DFT results

* rutile (titanium dioxide), Ti-site Fe (Fe_Ti), net spin moment: 4 μB for charge +2, 3 μB for charge +1: DD-r²SCAN + one-dimensional multiphonon theory with HSE06 coupling (remark: one charge is never the lowest (negative U); the spin is unsure; depends on the cell's size; the host also self-traps holes; from an extrapolated curve; near or past the s-wave limit, so it only shows fast capture; such values missed their lab check badly, and real capture can be far faster) direct non-radiative multiphonon capture cross-section for holes at 300 K, defect initially in charge state +1 3.9e-14 cm²